Calculated properties

| Compound | Space group | Method | Remark | E_f [eV/atom] |
|---|---|---|---|---|
| Sc2HfAs3 | I4/mmm | r2SCAN | - | -1.47 |
| CoFe6 | R-3m | vdW-DF2 | doubtful: it includes the strain energy of another functional's geometry | 0.26 |
| PbMoSe3Te | Pm | LDA | - | -0.17 |
| Pb4CdS3Se2 | R3m | vdW-DF | doubtful: it includes the strain energy of another functional's geometry | -0.68 |
| Ga5In2P4Sb3 | R3m | PBEsol | - | -0.12 |
| Al2InGaSe2S2 | P1 | PET-OMat-S+D3(BJ) (machine-learned potential) | doubtful: it relaxed to a cell whose proportions differ from the given one's by over 8% | -0.65 |
| Pt4Ni3PdAu4In4 | I4mm | PBEsol | - | -0.16 |
| Hf4InSn | Cmmm | GAM | - | -0.22 |
| HfTiNbSn | P4mm | PBEsol | - | -0.30 |
| HgPbS2 | P-4m2 | MACE-MPA-0 (machine-learned potential) | - | -0.21 |
| Y2LuZn6Al6 | Fmmm | PET-OMat-S (machine-learned potential) | - | -0.38 |
| Au2AgCu2Ga2 | C2/m | HSE06 | doubtful: it includes the strain energy of another functional's geometry | -0.11 |
| Pb3HgSe4 | P1 | HSE06 | doubtful: it includes the strain energy of another functional's geometry | -0.49 |
| PbSi5Se8 | C2/m | r²SCAN+rVV10 | - | -0.17 |
| Al4Nb3C6 | R-3m | PBEsol | - | -0.30 |
| In2Al4N5Sb | P3m1 | MACE-MPA-0 (machine-learned potential) | - | -0.61 |